Calculated properties

Compound	Space group	System	Method	Remark	Result
diamond-cubic Ge	Fd-3m	Mn on Ge's site	DD-RSH-CAM	-	nearest-neighbor Mn-Ge distance (charge state 0) 2.51 Å; displacement of Mn from the lattice site in charge state 0 0.09 Å; nearest-neighbor Mn-Ge distance (charge state -1) 2.48 Å; displacement of Mn from the lattice site in charge state -1 0.10 Å; nearest-neighbor Mn-Ge distance (charge state -2) 2.45 Å; displacement of Mn from the lattice site in charge state -2 0.14 Å
ZnInGaO4	R3m	Li on In's site, ordered model, charge -2	r2SCAN	rough, as an atom is too loosely held to be harmonic	minimum principal value of the onsite force-constant tensor Φ_ii of the lithium atom 1.4 eV/Å²; on-site force constant of Li along the intermediate principal axis 2.2 eV/Å²; largest eigenvalue of the on-site force-constant matrix of Li 2.2 eV/Å²
Rh on Ag(100) in pseudomorphic registry	-	-	PBEsol	the same calculation in r2SCAN+rVV10 missed its lab check on wetting	energy per atom to add ML 1, referenced to strain-free bulk metal (negative if wetting) 1.43 eV; layer 2 addition energy per atom, relative to the equilibrium bulk metal -0.15 eV; layer 3 addition energy per atom, relative to the equilibrium bulk metal 0.15 eV; change in surface energy on adding the first monolayer, relative to the bulk metal 2.80 J/m^2; energy released per atom on forming the first monolayer from free gas-phase atoms (positive if exothermic) 5.24 eV; energy per atom to bury the first monolayer beneath the top substrate layer -0.65 eV
W	Im-3m, #229	Ag_W at the unstable stacking fault along the 1/2[1-11] slip path on (110)	PBEsol on r²SCAN geometries	not checked against measurements; the reference site may not be converged	ΔE_seg (site adjacent to the fault plane, nearest position, negative = segregation favored) -1.003 eV
Si	Fd-3m, #227	under uniaxial strain perpendicular to (110), in-plane lattice parameters fixed	PBEsol	-	true stress in tension at 18% strain 20.1 GPa; true stress in tension at 21% strain 21.3 GPa; true stress in tension at 24% strain 21.9 GPa; true stress in tension at 27% strain 22.0 GPa; true stress in tension at 30% strain 21.9 GPa; true stress in tension at 33% strain 21.3 GPa
gas-phase dissociation AsH(NHMe)2 → AsH(NHMe) + NHMe	-	-	B2GP-PLYP-D3(BJ)//ωB97X-D3(BJ)	not checked against measurements	dissociation energy at 0 K 2.57 eV
Ti(CH3C(CH3)O) adsorbed on Al-terminated γ-TiAl(110)	-	-	rev-vdW-DF2	-	shortest bond from adsorbate Ti to surface Ti 2.46 Å; minimum bond length from adsorbed-species titanium to surface aluminum 2.66 Å; minimum bond length from adsorbed-species carbon to surface aluminum 2.32 Å; minimum bond length from adsorbed-species oxygen to surface aluminum 1.94 Å; longest Ti-C bond length in the adsorbate 2.54 Å; longest C–C bond in the adsorbed species 1.53 Å
amorphous Ga2O3	-	Ga atom (neighbours O at 1.83, 1.85 and 1.94 Å; nearest metal Ga at 3.06 Å; 1.91 Å from the defect) with the most spin in its sphere at an O vacancy (charge +1; the missing O was bonded to 3 Ga; nearest metals Ga at 1.9 Å, Ga at 2.2 Å, Ga at 2.6 Å, Ga at 2.7 Å and Ga at 2.9 Å)	r2SCAN	not checked against measurements; a learned potential made the glass; this method's Ga and In couplings were 30 to 70% too small in two measured radicals; the isotropic part lacks core polarization; this form is never the stable one in HSE06	Ga-69 isotropic HFCC 2946 MHz; ⁶⁹Ga principal hyperfine coupling (smallest in magnitude) 2876 MHz; ⁶⁹Ga hyperfine principal value (intermediate in magnitude) 2877 MHz; principal ⁶⁹Ga hyperfine coupling constant of largest magnitude 3084 MHz
CrF3⁻ + F dissociation channel of electron attachment to an isolated CrF4 molecule	-	-	r²SCAN-D4//ωB97X-D3(BJ)	not checked against measurements	reaction threshold energy from thermochemistry at 0 K 2.32 eV
gas-phase reaction AsMe2(iPr) → AsMe2 + iPr	-	-	a collision-limit estimate on ωB97M-V//PBE0-D3(BJ)	not checked against measurements	log10 of the upper limit to the high-pressure-limit rate constant (s⁻¹) at 200 °C -7.3; log10 of the upper limit to the high-pressure-limit rate constant (s⁻¹) at 300 °C -2.6; log10 of the upper limit to the high-pressure-limit rate constant (s⁻¹) at 400 °C 0.8
Ti	P63/mmc, #194	carbon at an interstitial site, C in its ground-state site, adjacent to 6 Ti, carbon reference state: diamond	PBEsol on rescaled r²SCAN geometries	the same calculation in r2SCAN missed its lab check on heats of solution	solution energy E_sol excluding zero-point energy -1.64 eV
AlMe2Cl adsorbed on fluorinated rutile TiO2(110), with 5.2 terminal F and 5.2 bridging F per nm²	-	molecularly adsorbed at 0.87 per nm²	rev-vdW-DF2//r²SCAN+rVV10	not checked against measurements; the gap nearly closes, so it's sensitive to the cell and method; depends on the slab's thickness; the surface is metastable, as it has a lower form; at best metastable, as a reacted form is lower in r2SCAN+rVV10	adsorption energy referenced to half a gas-phase [AlMe2Cl]2 molecule -0.41 eV
the gas-phase reaction GeF4(thf) → GeF4 + THF	-	thf: tetrahydrofuran	a collision-limit estimate on r²SCAN-D4//PBE0-D3(BJ)	not checked against measurements	log10 of the upper limit to the high-pressure-limit rate constant (s⁻¹) at 200 °C 11.3; log10 of the upper limit to the high-pressure-limit rate constant (s⁻¹) at 300 °C 12.4
Si_1 on Mo(110)	-	-	PBEsol	not checked against measurements	E_b of the adatom relative to the free atom (negative = bound) -5.924 eV
RhAl(001)/PbTiO3(001)/RhAl(001) capacitor (P4mm film, Rh-terminated electrodes) under short-circuit boundary conditions	-	abrupt interfaces, CsCl-type RhAl strained to match a single-domain, TiO2-terminated film of 17 cation planes	r²SCAN+rVV10	not checked against measurements; the electrode is strained by up to 7.8%; carriers spilled into the film in r2SCAN+rVV10, so barriers and fields reflect a pinned band edge, not the interface	normal component of the zero-field polarisation for the structure at the film's mid-thickness 74.8 μC/cm²; electric displacement field (D) at the film midplane 72.8 μC/cm²
Ta2C	P-3m1, #164	aluminum-on-carbon substitution	PBEsol on r²SCAN geometries	not checked against measurements	E_sol(Al), μ_Al = E_bulk(Al), μ_C = E(diamond) 6.58 eV
TiN	Fm-3m, #225	interstitial silicon (Si_i) diffusion	optB86b-vdW on r²SCAN geometries	not checked against measurements	3D migration barrier 2.26 eV; formation energy of the highest transition state for Si migration, referenced to bulk Si 10.28 eV
monoclinic HfO2	-	nitrogen at an interstitial site, total magnetic moment 1 μB for q = +2 and 0 μB for q = +1	HSE06	the host also self-traps holes; from an extrapolated curve; such barriers missed their lab check, and real ones can be far lower	classical hole capture barrier at charge +1 from the configuration coordinate diagram 0.01 eV
reaction Mo(CO)6* → Mo(CO)5* + CO* on Si-terminated tetragonal MoSi2(112) precovered with 15.7 Si per nm²	-	slab cell with a surface area of 1.65 nm²	harmonic transition-state theory on rev-vdW-DF2	this method missed its lab check on clean surfaces' barriers; the barrier may be far too high, as the path may not begin at the reactant's lowest pose; the surface itself rearranges; the layer rearranges into a lower form than its reference; the search may have missed a lower arrangement of the layer; the layer is metastable; the barrier may be far too high, as the top wasn't joined to the reactant; no saddle, as the path falls straight to the products	log10 γ at 300 °C, γ = reaction probability per gas-surface collision -0.4
bare (111)-oriented iridium surface	-	C atom (bonded to 3 H and C; one of 2 alike) of intact adsorbed AlMe2(OiPr), θ = 0.98 nm⁻²	RPBE ΔSCF on r²SCAN+rVV10 geometries	not checked against measurements; partly dissociated, with a bond stretched by over 18%	core-level C 1s binding-energy shift (relative to C bonded to 3 H and C in gaseous AlMe2(OiPr), after adding the adsorbate-free surface's work function) -0.51 eV
GaN	F-43m, #216	substitutional Ca on the Ga site at the (111) intrinsic stacking fault, charge state -1	HSE06 on r²SCAN geometries	not checked against measurements	dopant segregation energy at the site closest to the fault plane, taken from the side of the polar fault with the lower dopant energy, negative values meaning segregation is favored -0.045 eV
MgO	Fm-3m, #225	zirconium-on-magnesium substitution, charge +2, atom: Mg with 6 O at 2.04 to 2.17 Å, 3.1 Å from the defect	HSE06 ΔSCF on r²SCAN geometries	such values missed their lab check, which had only other elements; the frozen core may make Mg's shifts 10 to 20% too large	Mg 2p core-level shift relative to the perfect crystal 0.90 eV
wurtzite ZnO	-	lithium-on-zinc substitution neighboring a nitrogen-on-oxygen substitution, charge -1, C3v symmetry, atom: the defect's N, with 3 Zn and 1 Li as neighbours	r2SCAN	-	largest wavenumber from the one-atom partial Hessian (rest of the lattice frozen) 588 cm^-1; Einstein wavenumber along the intermediate principal axis (all other atoms fixed) 586 cm^-1; single-atom vibrational frequency in the softest direction with all other atoms frozen 342 cm^-1
bare Ru(0001)	-	reaction HfCl4 → HfCl3* + Cl* at a full inhibitor layer of 3-hexyne (bound by hexyne → C6H9* + ½ H2; 3.2 per nm²), 1.57 nm² cell	rev-vdW-DF2//r²SCAN+rVV10	not checked against measurements	ΔE_r for forming the adsorbed products from the non-interacting reactants 0.46 eV